Computed values

AM05 predicts that a neutral P interstitial in In2Ga3P4As (Imm2) (30-atom cell) has a calculated electronic gap between occupied and empty levels of 0.000 eV.
GGA-PBEsol gives a neutral indium antisite on the gallium site (In_Ga) (site 1 of 6) in InGa₆Sb₇ (P1, No. 1) (28-atom cell) a calculated electronic gap between occupied and empty levels of 0.000 eV.
WC gives In₂BiSbTe₄ (P2/m, No. 10) a calculated electronic gap between occupied and empty levels of 0.000 eV.
OFR2 predicts that a neutral vacant indium site (Va_In) (next to 2 As and 2 P) in In₅P₂As₂Sb (Cm, No. 8) (30-atom cell) has a calculated electronic gap between occupied and empty levels of 0.000 eV.
HSE gives GeTe (P4/m, No. 83) a calculated electronic gap between occupied and empty levels of 0.000 eV.
vdW-DF gives InGaAsSb (P222₁, No. 17) a calculated electronic gap between occupied and empty levels of 0.000 eV.
HLE16 gives In substituting for Zn in KZnSb (P-6m2) (1 in 8) (remark: doubtful: the moment doesn't fit the electron count, so bands are partly filled on this k-mesh) a calculated electronic gap between occupied and empty levels of 0.000 eV.
MS-B86bl predicts that a tantalum-for-antimony substitution (Ta_Sb) (site 1 of 3) in SbTe (P3̄m1, No. 164) (1 in 18) (remark: doubtful: the moment doesn't fit the electron count, so bands are partly filled on this k-mesh) has a calculated electronic gap between occupied and empty levels of 0.000 eV.